{"compound": "S at the asymmetric 104° grain boundary (2 -3 5)/(-1 0 -1) in MnP-type NiSi", "system": "lowest-energy solute arrangement identified, 3.16 per nm²", "method": "GGA-PBEsol", "remark": "not checked against measurements; the solute changed the boundary's structure; a lower structure may exist", "mean energy of segregation per solute atom from its most stable position in bulk NiSi (negative if exothermic) [eV]": -3.06}